First-principles data

[MACE-MPA-0 (machine-learned potential)] CdKSnTe4Tl (space group I222), (010) surface plane, 8.4 Å film: surface energy γ = 0.09 J m⁻²
[HSEsol] η-AuSn4 (space group Ccce), (010) surface, 5.9 Å film (remark: doubtful: it includes the strain energy of another functional's geometry): surface energy γ = 0.41 J m⁻²
[DFT-r2SCAN] TaW4 (space group I4/m), (100) surface plane, 10.7 Å film: surface energy γ = 3.86 J m⁻²
[DFT-PBEsol] WMo2O6 (space group P42/mnm), (001) surface, 16.2 Å film: surface energy γ = 1.34 J m⁻²
[DFT (LDA)] Ag2GeS3 (space group P21/c), (001) surface plane, 11.7 Å film (remark: doubtful: it includes the strain energy of another functional's geometry): surface energy γ = 0.31 J m⁻²
[MEAM (force field)] CrMn2Ni (space group P4/mmm), (110) surface plane, 6.1 Å film: surface energy γ = 1.70 J m⁻²
[DFT-r2SCAN] Ir2Rh7 (space group P-31m), (11-20) surface plane, 7.0 Å film: surface energy γ = 2.66 J m⁻²
[r2SCAN+D3(BJ)] GaGePt2Sr (space group P4/nmm), (100) surface plane, 8.6 Å film: surface energy γ = 1.19 J m⁻²
[DFT-HSE06] YPd2Si2 (space group I4/mmm), (100) surface, 6.1 Å film (remark: doubtful: it includes the strain energy of another functional's geometry): surface energy γ = 1.69 J m⁻²
[rMS-RPBEl] AlNbRu3Ti (space group Amm2), (010) surface plane, 8.6 Å film (remark: doubtful: it includes the strain energy of another functional's geometry): surface energy γ = 2.68 J m⁻²
[DFT-HSE06] R-Nb2O5 (space group C2/m), (010) surface, 7.6 Å film: surface energy γ = 0.69 J m⁻²
[DFT-r2SCAN] Pb3Se2Te (space group P-3m1), (11-20) surface plane, 8.8 Å film: surface energy γ = 0.29 J m⁻²